Simulation summary

PBE+SOC run on Nb2CSn MAX phase finished: density of states within about 0.2 eV of the Fermi level = 0.432 states/eV per atom
GGA-PBEsol run on LaCu2 (space group P6/mmm), on the lattice of LaGa2 finished: density of states within about 0.2 eV of the Fermi level = 0.725 states/eV per atom, mean Fermi velocity = 4.434 10⁵ m/s, shear modulus (Hill average) = 6.06 GPa, Young's modulus (Hill average) = 17.33 GPa, elastic constant C11 = 64.70 GPa, elastic constant C12 = 58.66 GPa